- oxidative addition Ni(CO)3(g) + SiH2Cl2(g) → NiH(SiHCl2)(CO)3(g): ωB97X-D3(BJ) (remark: the bond is only partly broken in the product) Hirshfeld charge on the Ni in the product -0.08 e
- a regular Si-O bond near the interface of nitrided SiO2 on 4H-SiC(11-20), 0.7 Å into the amorphous SiO2 from interface 1, total charge 0, reaction: Si-O + HF → Si-F + H-O: HSE06 (remark: one path at one site in one model; an end point may not be fully relaxed; not checked against measurements) forward barrier 1.11 eV